{"compound": "interstitial H in amorphous In2O3 (in cells of 150 atoms)", "system": "150-atom sample no. 2, Fermi level at the conduction band minimum, against ½H2", "method": "DD-PBE0", "remark": "a learned potential made the glass; not checked against measurements", "min. E_f over sites (charge state +1) [eV]": -1.57, "E_form at the most stable site (q = -1, hydride only for q = -1) [eV]": 0.92, "ΔE_f of OH adjacent to two trapped electrons at its lowest-energy site (q = -1) [eV]": 0.67}
{"compound": "hydrogen interstitial defect in a-Sn-Zn-O, Sn/Zn = 1/2", "system": "154-atom sample no. 6, Fermi level at the conduction band minimum, against ½H2", "method": "HISS", "remark": "a learned potential made the glass; not checked against measurements", "min. E_f over sites (charge state +1) [eV]": -0.63, "E_form at the most stable site (q = -1, hydride only for q = -1) [eV]": 0.04, "ΔE_f of OH adjacent to two trapped electrons at its lowest-energy site (q = -1) [eV]": -0.19}